Simulation summary

When Ru<sub>3</sub>V<sub>3</sub>Nb<sub>2</sub> (Cmmm) is calculated with WC, the density of states within about 0.2 eV of the Fermi level is 0.880 states/eV per atom.
When TiO (P-62m) (+1.5% biaxial strain in the (0001) plane, other dimensions held) is calculated with r2SCAN+rVV10, the density of states within about 0.2 eV of the Fermi level is 0.119 states/eV per atom.
We ran PBEsol on Cr<sub>2</sub>ScSi<sub>2</sub> (I4/mmm) (remark: not the ground state) and found that its density of states within about 0.2 eV of the Fermi level is 0.923 states/eV per atom and its largest spin moment on one atom is 0.397 μB.
We ran r2SCAN on LaSn (Cmcm) and found that its density of states within about 0.2 eV of the Fermi level is 0.742 states/eV per atom and its mean Fermi velocity is 3.537 10⁵ m/s.
When Zn<sub>2</sub>Ir<sub>2</sub>La (I4/mmm) is calculated with HSE06, the density of states within about 0.2 eV of the Fermi level is 0.438 states/eV per atom.
We ran WC on NiNbTa (P4/nmm) and found that its density of states within about 0.2 eV of the Fermi level is 0.880 states/eV per atom.
We ran LDA on Bi<sub>4</sub>Sc<sub>5</sub>Se (Immm) and found that its density of states within about 0.2 eV of the Fermi level is 0.327 states/eV per atom.
When AlHf<sub>3</sub>As (Cmcm) is calculated with mBEEF, the density of states within about 0.2 eV of the Fermi level is 0.609 states/eV per atom.
We ran PBEsol on Y4Co3Zn (Pmm2) (-0.5% biaxial strain in the (010) plane) and found that its density of states within about 0.2 eV of the Fermi level is 1.057 states/eV per atom, its spin polarisation near the Fermi level is -22.85 %, its largest spin moment on one atom is 0.745 μB, its energy relative to the unstrained cell is 0.271 meV/atom and its mean in-plane stress, positive in tension is -0.341 GPa.
When hexagonal dichromium nitride (uniaxial strain ∥ [0001]: -1.6%) is calculated with LDA, the density of states within about 0.2 eV of the Fermi level is 1.006 states/eV per atom.
When In<sub>4</sub>Sc<sub>2</sub>Ca (I4/mmm) is calculated with LDA, the density of states within about 0.2 eV of the Fermi level is 0.853 states/eV per atom.
We ran r2SCAN on Cd<sub>5</sub>S<sub>3</sub>SeTe (R3m) (P = 2 GPa) and found that its density of states within about 0.2 eV of the Fermi level is 0.108 states/eV per atom.
When ordered Hf<sub>0.25</sub>Ti<sub>0.75</sub>Ge (Pmmm) (with the lattice vectors of HfTi<sub>3</sub>Si<sub>4</sub>) is calculated with PBEsol, the density of states within about 0.2 eV of the Fermi level is 0.476 states/eV per atom.
We ran r2SCAN on AuPd<sub>3</sub> (Cmmm) and found that its density of states within about 0.2 eV of the Fermi level is 1.419 states/eV per atom, its mean Fermi velocity is 2.760 10⁵ m/s, its shear modulus (Hill average) is 37.67 GPa, its Young's modulus (Hill average) is 105.5 GPa, its Poisson's ratio (Hill average) is 0.401 and its longitudinal speed of sound in a polycrystal is 4.071 km/s.
We ran HSE06 on Y3Pd2Cd (P4/mmm) and found that its density of states within about 0.2 eV of the Fermi level is 0.674 states/eV per atom.
We ran PBEsol+SOC on Al<sub>2</sub>Mn (P4/mmm) and found that its density of states within about 0.2 eV of the Fermi level is 0.546 states/eV per atom, its largest spin moment on one atom is 1.399 μB and its largest orbital moment on one atom, in size is 0.023 μB.
We ran r2SCAN on Ag<sub>2</sub>Mg<sub>3</sub>P<sub>2</sub>S (P4/mmm) (P = 16 GPa) and found that its density of states within about 0.2 eV of the Fermi level is 0.391 states/eV per atom.
When BiSn<sub>3</sub>Pt<sub>4</sub>Ba<sub>2</sub> (P-4m2) is calculated with PBEsol, the density of states within about 0.2 eV of the Fermi level is 0.517 states/eV per atom.
When AlZn<sub>2</sub>Au<sub>4</sub> (I4/mmm) (under biaxial strain of +2.4% in the (001) plane, other dimensions fixed) is calculated with AM05 (remark: doubtful: it relaxed to a cell whose proportions differ from the given one's by over 8%), the density of states within about 0.2 eV of the Fermi level is 0.304 states/eV per atom, the energy relative to the unstrained cell is 15.98 meV/atom and the mean in-plane stress, positive in tension is 6.032 GPa.
We ran AM05 on Cu2BiMnSe4 (I-42m) (on the lattice of Cu2InMnSe4) and found that its density of states within about 0.2 eV of the Fermi level is 0.357 states/eV per atom, its spin polarisation near the Fermi level is 86.75 % and its largest spin moment on one atom is 3.632 μB.
When WTaMoCo5 (Cm) (on the lattice of WTaMoRu5) is calculated with vdW-DF-C09, the density of states within about 0.2 eV of the Fermi level is 1.218 states/eV per atom and the largest spin moment on one atom is 0.002 μB.
We ran HSE06 on OsNb<sub>3</sub>Zr (R3m) and found that its density of states within about 0.2 eV of the Fermi level is 0.742 states/eV per atom.
We ran TPSS on CoLiN (Pmn2<sub>1</sub>) (ε<sub>biax</sub> = +4.5% in the (010) plane) and found that its density of states within about 0.2 eV of the Fermi level is 0.593 states/eV per atom.
When Nb<sub>4</sub>Ta<sub>5</sub> (Fmmm) (uniaxial strain ∥ [010]: -2.25%) is calculated with OFR2, the density of states within about 0.2 eV of the Fermi level is 1.401 states/eV per atom.
When ordered ScTe<sub>0.5</sub>Se<sub>0.5</sub> (P4/mmm) is calculated with PBEsol, the density of states within about 0.2 eV of the Fermi level is 0.673 states/eV per atom, the mean Fermi velocity is 5.655 10⁵ m/s, the shear modulus (Hill average) is 34.51 GPa, the Young's modulus (Hill average) is 90.31 GPa, the elastic constant C11 is 124.9 GPa and the elastic constant C12 is 89.89 GPa.
We ran r2SCAN on Ir<sub>4</sub>ScMg (F-43m) (uniaxial strain ∥ [111]: -0.5%) and found that its density of states within about 0.2 eV of the Fermi level is 0.846 states/eV per atom, its energy relative to the unstrained cell is 0.373 meV/atom and its uniaxial stress, positive in tension is -1.470 GPa.
When SnPd<sub>4</sub>Pt<sub>3</sub> (C2/m) is calculated with r2SCAN+rVV10, the density of states within about 0.2 eV of the Fermi level is 0.950 states/eV per atom.
We ran rMS-RPBEl on PtCr<sub>3</sub> (Pm-3m) and found that its density of states within about 0.2 eV of the Fermi level is 1.094 states/eV per atom and its mean Fermi velocity is 3.974 10⁵ m/s.
When Al<sub>3</sub>LaMg<sub>4</sub> (P4/mmm) (ε<sub>biax</sub> = -1% in the (100) plane) is calculated with PBEsol, the density of states within about 0.2 eV of the Fermi level is 0.383 states/eV per atom, the energy relative to the unstrained cell is 1.222 meV/atom and the mean in-plane stress, positive in tension is -0.871 GPa.
When NiSi (Pmmn) (+1.2% shear strain between [100] and [001]) is calculated with HSE06, the density of states within about 0.2 eV of the Fermi level is 0.186 states/eV per atom and the mean Fermi velocity is 8.394 10⁵ m/s.
When ZnMo<sub>3</sub> (Pm-3n) is calculated with PBEsol, the density of states within about 0.2 eV of the Fermi level is 0.656 states/eV per atom, the shear modulus (Hill average) is 112.5 GPa, the Young's modulus (Hill average) is 292.6 GPa, the elastic constant C11 is 446.0 GPa, the elastic constant C12 is 143.8 GPa and the elastic constant C44 is 92.22 GPa.
When WTa2S4Se2 (P3m1) is calculated with HSE06+D3(BJ), the density of states within about 0.2 eV of the Fermi level is 0.393 states/eV per atom.